DFT results

formula, space group, case, method, remark, result, experimental value
cobalt monoboride (CoB), #194, lattice parameters set to PtB values, PET-OMat-S (machine-learned potential), -, lowest optical phonon at the zone centre (negative if imaginary) 93.38 cm⁻¹, -
Sc2Se2Te, #71, -, HISS, doubtful, mean electron mass 0.54 electron masses, -
MgTa2C, R-3m, -, DFT (PBEsol), -, density of states within about 0.2 eV of the Fermi level 0.458 states/eV per atom; mean Fermi velocity 2.917 10⁵ m/s; shear modulus (Hill average) 61.72 GPa; Young's modulus (Hill average) 162.4 GPa; elastic constant C11 310.8 GPa; elastic constant C12 114.9 GPa, -
Li2WOF5, Cm, -, MVS, -, density of states within about 0.2 eV of the Fermi level 0.592 states/eV per atom, -
MoTaCN, #31, -, MACE-MPA-0 (machine-learned potential), -, volume 10.7 Å³ per atom, -
ordered Cs0.5K0.5AgO2, #5, -, MACE-MPA-0 (machine-learned potential), -, bulk modulus 23 GPa, -
Zr2VSe5S, #8, -, DFT-LDA, -, density of states within about 0.4 eV of the Fermi level 0.496 states/eV per atom; spin polarisation near the Fermi level 61.31 %; largest spin moment on one atom 1.091 μB, -
chromium diboride (CrB2), #166, lattice parameters set to MoB2 values, HSE06 hybrid DFT, -, lowest optical phonon at the zone centre (negative if imaginary) 210.9 cm⁻¹, -
HfLiNi, I4mm, -, r2SCAN meta-GGA, -, volume 15.1 Å³ per atom, -
Li2TeI3Br3, #8, -, MVS, -, hole mass (harmonic mean over directions) 1.330 m_e, -
Ga2AuPt3Mg4, #5, -, rev-vdW-DF2, -, density of states within about 0.4 eV of the Fermi level 0.317 states/eV per atom, -
rock-salt SrO, Fm-3m, at 12 GPa, GW (G0W0@LDA), -, calculated smallest direct gap 5.295 eV, "SrO (NaCl structure, Fm-3m) at ambient pressure: smallest direct gap = 5.79 eV (2 K, at X)"
Rh3Ta, #194, lattice parameters set to WRh3 values, HSE06 hybrid DFT, without LO-TO splitting, top optical phonon 286 cm⁻¹, -
Ga6InP5As2, #160, "[11-20] axis strained by -2.25%, remaining dimensions unchanged", DFT (PBEsol), without LO-TO splitting, top optical phonon 381 cm⁻¹, -
RhAlW2, #25, -, r2SCAN meta-GGA, -, "density of states within about 0.2 eV of the Fermi level 0.485 states/eV per atom; mean Fermi velocity 4.344 10⁵ m/s; Drude plasma energy (mean over directions) 4.679 eV; resistivity times mean free path, ρλ (mean over directions) 12.19 10⁻¹⁶ Ω m²", -
delta-Al3Ni2, #164, -, DFT-LDA, -, density of states within about 0.4 eV of the Fermi level 0.277 states/eV per atom, -
Sn2Ag2Ca, #69, -, vdW-DF2, -, volume 27.9 Å³ per atom, -
Ta4CO, C2/m, -, r2SCAN meta-GGA, -, density of states within about 0.2 eV of the Fermi level 0.440 states/eV per atom, -
Mg3STe2, Imm2, -, DFT (PBEsol), -, transverse speed of sound in a polycrystal 1.985 km/s; elastic Debye temperature 215.8 K, -
SnInYSrO6, #146, -, DFT (PBEsol), -, volume 14.0 Å³ per atom, -
Co3Fe2Mn, #123, -, r2SCAN meta-GGA, without LO-TO splitting, top optical phonon 325 cm⁻¹, -
In2Al5As4Bi3, R3m, on the lattice of In2Al5As4Sb3, HSE06 hybrid DFT, -, calculated band gap 0.00 eV, -
CuSnGe, #216, -, AM05, -, energy of formation 0.13 eV per atom, -
InAl5As4Sb2, P3m1, -, mTASK, doubtful, mean electron mass 0.23 electron masses, -
Fe6CoNi3, Amm2, -, EAM (force field), -, shear modulus (Hill average) 44.65 GPa; Young's modulus (Hill average) 120.6 GPa; highest zone-centre vibration of the computed cell 295.5 cm⁻¹; Poisson's ratio (Hill average) 0.351; longitudinal speed of sound in a polycrystal 4.846 km/s; transverse speed of sound in a polycrystal 2.322 km/s, -
Ti4S3O3, C2, -, MS-PBEl, -, spin polarisation near the Fermi level -12.61 %; largest spin moment on one atom 0.434 μB, -
TiScB4, #191, -, DFT (PBEsol), doubtful: two programs disagree under PBEsol, resistivity from phonons at 300 K (in the basal plane) 6.097 μΩ cm; resistivity from phonons at 300 K (along c) 7.431 μΩ cm, -
SrPH, #160, -, PET-OMat-S (machine-learned potential), -, shear modulus (Hill average) 20.80 GPa; Young's modulus (Hill average) 52.04 GPa; elastic constant C11 64.45 GPa; elastic constant C12 26.19 GPa; elastic constant C13 21.32 GPa; elastic constant C33 50.42 GPa, -
NiIr2, #71, -, r2SCAN meta-GGA, -, volume 13.0 Å³ per atom, -
Al2GaAs3, #44, -, DFT (PBEsol), -, lowest optical phonon at the zone centre (negative if imaginary) 80.18 cm⁻¹; mean lattice thermal conductivity at 300 K 39.61 W/(m K); mean lattice thermal conductivity at 300 K with a single isotope of each element 39.97 W/(m K), -
ScGe2SbS5, #8, -, HSE06 hybrid DFT, -, calculated band gap 1.70 eV, -
GaCo4Y, #216, -1% strain applied along the [001] axis, DFT (PBEsol), -, calculated band gap 0.00 eV, -